{"formula": "amorphous InGaZnO4 (cooled at 270 K/ps)", "case": "O atom (bonded to 2 In and 1 Ga at 1.97 to 2.16 Å), defect-free, quenched sample 5", "xc": "r2SCAN with semicore states", "remark": "such values missed their lab check; a learned potential made the glass", "quadrupole coupling C_Q of ¹⁷O [MHz]": 3.29}